DFT results

Q: What does DFT-r2SCAN give for Cu$_{2}$BeO$_{2}$ (space group I4$_{1}$/acd)?
A: The Fröhlich coupling α of the holes is 1.23, the binding of the holes' large polaron is 108.2 meV, the mass of the holes' large polaron is 4.948 mₑ, the mean energy of the longitudinal polar phonons is 86 meV, the electronic permittivity behind the polarons is 4.74 and the static permittivity behind the polarons is 6.1.